Compound	Symmetry	System	Functional	Remark	A_iso(¹⁷⁷Hf) [MHz]	¹⁷⁷Hf dipolar HFC A_dip (A∥ = A_iso + 2A_dip) [MHz]
monoclinic HfO2	P21/c	indium-niobium pair (In_Hf–Nb_Hf), charge -1, spin 1/2, about C1 symmetry, nucleus: Hf with 7 O at 2.04 to 2.24 Å, 4.05 Å from the atom with the most spin	HSE06	hardly checked against measurements for such a metal; the isotropic part lacks core polarization	4.79	0.49